r2SCAN gives SiC (space group F-43m) (in shear on (001) along [100], other stresses relaxed) (remark: past the peak, where the crystal may have given way) a strain energy (at 36.8% shear strain) of 1274.2 meV/atom.